Calculated properties

Cr2WMoN4 (P3m1), P3m1 order with 4% unlike pairs | MACE-MPA-0 (machine-learned potential) | energy relative to the P3m1 order with 9% unlike pairs: 6.255 meV/atom
TiV2MoN4 (P-3m1, No. 164), P-3m1 ordered phase, 18% dissimilar pairs | SevenNet-l3i5 (machine-learned potential) | energy relative to the P3m1 order with 9% unlike pairs: -0.174 meV/atom